We ran r²SCAN on the Al1 Au4 Y5 (110) surface [P4/mmm, no. 123] (5.0 Å film) and found that its avg. NN distance rNN is 2.925 Å, its vertical distance between the film's topmost and bottommost nuclei is 2.711 Å and its closest atom–atom distance is 2.901 Å.
When Al3 Co1 La3 Sn2 [P31m, no. 157] is calculated with SG4, the N(E) within ~0.4 eV of EF is 0.567 states/eV per atom.
When Al5 Ni1 [P4/mmm, no. 123] is calculated with MACE-MPA-0 (machine-learned potential) (remark: without LO-TO splitting), the ω_max(Γ) is 280 cm^-1.
When a neutral Al vacancy (site 1 of 6) in ScGaAl6N8 [Pm] (32-atom cell) is calculated with GGA-PBEsol (remark: doubtful: the cell, or its vacuum, may be too small for this result), the total magnetization of the cell is 1 μB and the maximum atom-resolved spin moment is 0.429 μB.
When Ag2 Ge1 Hg1 Se2 Te2 [Fmm2, no. 42] is calculated with r²SCAN, the cell volume per atom is 29.4 Å³/atom.
When a neutral Pt antisite on the Se site (next to 3 Pt) in Pt2 S2 Se4 Sn1 [C2/m, no. 12] (27-atom cell, from the pure elements) is calculated with LDA (remark: doubtful: it includes the strain energy of another functional's geometry), the E_form is 1.89 eV.
We ran r²SCAN+rVV10 on a neutral Zn vacancy (site 3 of 4) in Mg3Zn4S7 [Cm] (42-atom cell, from the pure elements) (remark: doubtful: it includes the strain energy of another functional's geometry) and found that its E_form is 4.94 eV.
We ran GGA-PBEsol on the Ge1 Mn1 Y1 (101) surface [P4/nmm, no. 129] (10.3 Å film) and found that its WF is 4.16 eV.
When a P substitutional on O (next to 2 Ca, 1 La and 1 Nb) in Ca2 La1 Nb1 O6 [R3, no. 146] (1 in 18) is calculated with HSE06, the average distance from the impurity site to the 4 nearest atoms is 2.915 Å and the per-atom volume change ΔV/V0 is 7.597 %.
We ran r²SCAN on the (10-10) surface of Mo2Zn [P-3m1] (15.3 Å film) and found that its avg. NN distance rNN is 2.560 Å, its vertical distance between the film's topmost and bottommost nuclei is 13.61 Å and its closest atom–atom distance is 2.408 Å.
When the Al1 Ga3 N6 Sc2 (010) surface [Cmmm, no. 65] (6.4 Å film) is calculated with r²SCAN+rVV10, the electron affinity is 3.52 eV.
We ran HISS on the (0001) surface of NiGeO3 [R-3] (4.5 Å film) and found that its calculated E_gap is 5.53 eV.
When La2RhAl4Ge2 [I4/mmm] is calculated with GGA-PBEsol, the lowest ω_opt(Γ) (< 0 if imaginary) is 75.78 cm^-1.
When Hf2CSe [R3m] is calculated with r²SCAN+SOC, the N(E) within ~0.4 eV of EF is 0.151 states/eV per atom.
We ran r²SCAN+rVV10 on Hf substituting for V in TaV2Ge6 [C222] (1 in 8) and found that its N(E) within ~0.4 eV of EF is 0.404 states/eV per atom.
We ran LDA on Ca2Pd3Pt3Al4 [Cmmm] (remark: doubtful) and found that its N(E) within ~0.4 eV of EF is 0.263 states/eV per atom.
We ran r²SCAN on a (110)-oriented slab of Ag1 Cu1 La1 Y1 (about 8 Å thick, with Au for the outermost Ag) and found that its N(E) within ~0.2 eV of EF is 0.826 states/eV per atom.
When the Al3 Nb2 Ru1 (101̄0) surface [P6₃/mmc, no. 194] (4.5 Å film) is calculated with HSE06, the calculated E_gap is 0.00 eV.
When ordered CsNa₀.₅Li₀.₅GeF₆ [C2, no. 5] is calculated with PET-MAD-S 1.6+D3(BJ) (machine-learned potential), the bulk modulus B is 28 GPa.
We ran r²SCAN on a neutral interstitial C atom in Mo3 Nb5 [P4/mmm, no. 123] (32-atom cell) and found that its N(E) within ~0.4 eV of EF is 0.779 states/eV per atom.
We ran r²SCAN on Mo8 Ta1 [I4/mmm, no. 139] and found that its cell volume per atom is 15.9 Å³/atom.
We ran r²SCAN on the K2 Pd3 Te4 (001) surface [Fmmm, no. 69] (6.7 Å film) and found that its γ_surf is 0.09 J m⁻².
We ran r²SCAN on C4 N1 Ti3 Zr2 [Immm, no. 71] and found that its ΔHf is -1.21 eV/atom.
We ran r²SCAN on La4 Pd2 Sn5 [C2/m, no. 12] and found that its lattice constant a is 14.75 Å, its unit cell dimension b is 4.695 Å, its cell length c is 11.30 Å, its ρ_calc is 7.467 g/cm^3, its avg. NN distance rNN is 2.939 Å and its angle between the a and c axes of the conventional cell is 129.3 deg.
We ran r²SCAN on a (100)-oriented slab of Co2 P2 Zr1 (about 7 Å thick (on the ordered crystal's own axes)) and found that its N(E) within ~0.2 eV of EF is 0.567 states/eV per atom, its degree of spin polarisation around EF is -19.53 % and its maximum atom-resolved spin moment is 1.028 μB.
When the (010) surface of Sc2Te3 [P21/m] (4.1 Å film) is calculated with GGA-PBEsol, the ionization energy is 5.59 eV.
When Mg2 O3 S2 Zn3 [P1, no. 1] is calculated with HSE06, the calculated E_gap is 2.96 eV.
When a Cu substitutional on Zn (4-fold site) in Pt4 Sr3 Zn4 [C2/m, no. 12] (1 in 12) is calculated with r²SCAN, the N(E) within ~0.4 eV of EF is 0.320 states/eV per atom.
When Ti2GaSi2 [C2/m] is calculated with PET-MAD-S 1.6 (machine-learned potential), the cell volume per atom is 15.2 Å³/atom.
We ran MACE-MPA-0 (machine-learned potential) on Mg1 Pd3 Sc2 [P3̄m1, no. 164] and found that its single-crystal elastic constant C44 is 25.73 GPa, its ν (Hill average) is 0.351, its longitudinal acoustic velocity (polycrystalline average) is 4.421 km/s, its transverse wave speed cT in a polycrystalline solid is 2.117 km/s and its θD from the mean sound velocity is 272.8 K.
When a Zn substitutional on Mg in F6 Mg1 Mn1 Rb2 [P4/mmm, no. 123] (1 in 4) is calculated with r²SCAN+rVV10 (remark: not the ground state), the substitution energy is 3.64 eV.
When a neutral La vacancy (next to 2 Po and 4 Te) in La4PoTe3 [Pm-3m] (32-atom cell) is calculated with r²SCAN, the N(E) within ~0.4 eV of EF is 0.649 states/eV per atom.